Simulation summary

Crystal, Space group, Functional, Debye temperature derived from elastic moduli [K]
TiNbCu2, P4/mmm, DFT-PBEsol, 365.1
WRu2Si, P4/mmm, DFT-PBEsol, 484.3
TiSiC2, P3m1, DFT-PBEsol, 684.2
NbAuIn2, P4/mmm, DFT-HSE06, 279.1